With r2SCAN+rVV10, we obtain for an MFM capacitor at 0 V (ferroelectric: tetragonal P4mm PbZr0.5Ti0.5O3 (001), both electrodes: Cr (001)) (17 cation planes thick, ending in PbO, ordered alloy, bcc Cr strained to fit the film, abrupt single-domain model) (remark: this method missed its lab check; sensitive to spin; a band edge is near the Fermi level in r2SCAN+rVV10, so carriers may spill into the film; includes any change in the interface's bonding) an effective screening length λ_eff of -0.011 Å.